amorphous HfO2 with 6.7 OH per nm², reaction [C4H9S]* + LaCp3 → C5H5* + [C4H9S]La(C5H5)2 (LaCp3 = tris(cyclopentadienyl)lanthanum) at a full inhibitor layer of butanethiol (bound by BuSH + OH* → C4H9S* + H2O; 3.3 per nm²), less one molecule per cell,, 1.19 nm² cell by r²SCAN+rVV10 (remark: not checked against measurements; one patch of a glass that a learned potential made) => E(separated products) − E(separated reactants) 2.04 eV